First-principles data

## famatinite-type AsCu₃Se₄, +4.5% shear deformation between [110] and [001]
DFT-PBEsol results
lowest zone-centre optic mode frequency (negative when imaginary): 61.26 cm⁻¹

## AlBP2 [R3m]
r2SCAN-L results
theoretical E_g: 0.9 eV

## F₆NbZn [P312], under biaxial strain of +0.8% in the (0001) plane
DFT-r2SCAN results
theoretical E_g: 0.0 eV

## ordered HgS₀.₇₅Se₀.₂₅ [R3m]
DFT-r2SCAN results
lowest zone-centre optic mode frequency (negative when imaginary): 17.18 cm⁻¹

## AgInMgTi [P4mm]
DFT (LDA) results
near-Fermi-level density of states (DOS, window half-width ≈ 0.2 eV): 0.719 states/eV per atom
average v_F: 3.420 10⁵ m/s

## NbVW [P3̄m1], +1.8% shear deformation between [0001] and [11̄00]
SevenNet-0 (machine-learned potential) results
ΔE vs. the undeformed cell: 0.701 meV atom⁻¹
shear stress: 0.781 GPa

## C₆NbSi₃Ta₂ [P3m1]
DFT-r2SCAN results
remark: without LO-TO splitting
highest phonon wavenumber at q = 0 (without LO–TO splitting): 797 cm⁻¹

## ordered MoSi₀.₇₅Ge₀.₂₅ [C2/m]
OFR2 results
remark: doubtful: it includes the strain energy of another functional's geometry
E_f: -0.1 eV per atom

## corundum-type In₂O₃
DFT-r2SCAN results
unit cell dimension a: 5.508 Å
cell parameter along the c axis: 14.56 Å
mass per unit volume: 7.231 g/cc
avg. NN distance r_NN: 2.130 Å
minimum first-shell coordination distance d_min of In: 2.130 Å
longest In–X distance (X = first-shell neighbor): 2.258 Å
experimental value: a = 5.487, c = 14.51 Å (α, corundum), density = 7.3115 g/cm³ (α, corundum)

## BaCaMg [I4mm], under biaxial strain of +1% in the (110) plane
DFT-r2SCAN results
near-Fermi-level density of states (DOS, window half-width ≈ 0.2 eV): 1.058 states/eV per atom
average v_F: 3.369 10⁵ m/s
ΔE vs. the undeformed cell: 1.101 meV atom⁻¹
avg. in-plane stress (+ = tension): 0.380 GPa

## CuSiAsS [R3m]
DFT-PBEsol results
modulus of rigidity (Hill average): 42.54 GPa
polycrystalline Young's modulus (Hill): 109.7 GPa
C11: 153.2 GPa
C12: 63.58 GPa
C13: 44.38 GPa
C33: 168.0 GPa

## O₆PtSeSr [P312]
DFT-HSE06 results
theoretical E_g: 4.0 eV

## NaGaSnO4 [I-4]
DFT-PBEsol results
remark: without LO-TO splitting
highest phonon wavenumber at q = 0 (without LO–TO splitting): 739 cm⁻¹

## Ag2AlF5 [Immm]
PET-MAD-S 1.6 (machine-learned potential) results
E_f: -2.6 eV per atom

## PbSnTe₃Zn [Imm2]
DFT-PBEsol results
E_f: -0.2 eV per atom

## Mg2RuH6 [Fm-3m]
DFT-PBEsol results
mass per unit volume: 3.649 g/cc
avg. NN distance r_NN: 1.819 Å
unit cell dimension a: 6.569 Å
average distance from the Mg site to its 12 nearest neighbors: 2.323 Å